Computed values

Task: estimate the PET-OMat-S+D3(BJ) (machine-learned potential) result for ZnBeS$_{2}$ (space group #115).
Answer: mixing energy relative to ZnS and BeS in the F$\bar{4}$3m structure 33.93 meV/atom